First-principles data

* Al5 As1 N2 P2 (R3m), -2% [1-100] uniaxial strain: PET-OMat-S (machine-learned potential) volume per atom 16.7 Å³/atom
* Cl4 Hg1 Ti2 (C2/m): r²SCAN (remark: doubtful: it includes the strain energy of another functional's geometry) formation energy -1.48 eV atom⁻¹
* As1 Ga3 N3 Sb1 (P3m1): SCAN+rVV10 volume per atom 14.6 Å³/atom
* As2 Pb1 Te4 (R-3m): sX-LDA computed bandgap energy 0.57 eV
* Ir1 Mg1 Ti1 Zn1 (F-43m): SevenNet-0 (machine-learned potential) (remark: without LO-TO splitting) highest Γ-point phonon frequency 247 1/cm
* Al4 As2 P1 Sb1 (R3m): GGA-PBEsol wavenumber of the lowest-lying optical phonon at the Brillouin zone centre (negative if imaginary) 47.02 1/cm
* Bi1 Cl6 In1 (P312): vdW-DF-cx formation energy -1.27 eV atom⁻¹
* Ag2 Ba1 S3 Se1 Sn1 (P1): r²SCAN formation energy -0.93 eV atom⁻¹